Computed values

Compound; Space group; Case; Method; net unpaired spin inside the atomic Voronoi polyhedron [electrons]; Spin-up minus spin-down s occupation in the atom's PAW sphere [electrons]; Site-projected net spin of p character (PAW sphere) [electrons]; d contribution to the site's PAW-sphere spin magnetisation [electrons]
monoclinic hafnium dioxide; P21/c; Si_Hf-W_Hf pair, charge +1, spin 1/2, about C1 symmetry, nucleus: W with 7 O at 1.91 to 2.22 Å, part of the defect and with the most spin; HSE06 hybrid DFT; 0.753; 0.042; 0.003; 0.732